DFT results

* rhombohedral Ba₂N (space group R3̄m, No. 166), (112̄0) surface plane, 7.9 Å thick film: DFT (PBEsol) work function φ 2.0 eV